Simulation summary

r²SCAN+rVV10 with HSE06 band edges gives rhombohedral silver indium oxide (01-12) on a tetragonal germanium dioxide (100) substrate a valence band offset ΔEv (positive if lower in GeO2) of 1.66 eV and a conduction band offset ΔEc (positive if lower in GeO2) of -0.47 eV.
r²SCAN+rVV10 with HSE06 band edges gives orthorhombic RbO(001) on an orthorhombic indium oxyfluoride (101) substrate a valence band offset ΔEv (positive if lower in InOF) of 2.80 eV and a conduction band offset ΔEc (positive if lower in InOF) of 3.16 eV.
r²SCAN+rVV10 with HSE06 band edges gives P-4m2 InGaP2(100) [zincblende (110)] on Cmcm Al2TiO5(010) a valence band offset ΔEv (positive if lower in Al2TiO5) of 3.36 eV and a conduction band offset ΔEc (positive if lower in Al2TiO5) of 0.42 eV.
r²SCAN+rVV10 with HSE06 band edges gives Fd-3m La2Zr2O7(110) on Fm-3m CaF2(110) a valence band offset ΔEv (positive if lower in CaF2) of 2.39 eV and a conduction band offset ΔEc (positive if lower in CaF2) of -1.55 eV.
r²SCAN+rVV10 with HSE06 band edges predicts that tetragonal cadmium tin arsenide (110) on a tetragonal silver indium selenide (110) substrate (remark: not checked against measurements) has a valence band offset ΔEv (positive if lower in AgInSe2) of 0.54 eV and a conduction band offset ΔEc (positive if lower in AgInSe2) of -0.16 eV.
r²SCAN+rVV10 with HSE06 band edges gives monoclinic arsenic telluride (201) on a tetragonal Ba2ZnN2(110) substrate a valence band offset ΔEv (positive if lower in Ba2ZnN2) of -0.27 eV and a conduction band offset ΔEc (positive if lower in Ba2ZnN2) of -0.79 eV.
r²SCAN+rVV10 with HSE06 band edges predicts that I-4 ZnAl2Se4(100) on Fm-3m Cs2TeBr6(100) has a valence band offset ΔEv (positive if lower in Cs2TeBr6) of -1.74 eV and a conduction band offset ΔEc (positive if lower in Cs2TeBr6) of -0.95 eV.
r²SCAN+rVV10 with HSE06 band edges gives cubic strontium titanate (110) on a tetragonal calcium peroxide (001) substrate a valence band offset ΔEv (positive if lower in CaO2) of 0.03 eV and a conduction band offset ΔEc (positive if lower in CaO2) of -1.74 eV.